First-principles data

## interstitial H near SiO<sub>2</sub> on Si-strained Si<sub>0.5</sub>Ge<sub>0.5</sub>(001), depth of 1.1 Å in amorphous SiO<sub>2</sub> from interface 2, 1 O neighbor(s) in charge state +1, 1 Si neighbor(s) in charge state -1
HISS results
remark: one site in one model; shallow levels aren't counted; its rebonding leaves an atom further out short of a bond
preferred charge state in the p-type limit (Fermi level at the Si<sub>0.5</sub>Ge<sub>0.5</sub> VBM): 1 e
stable charge state at the CBM of Si<sub>0.5</sub>Ge<sub>0.5</sub>: -1 e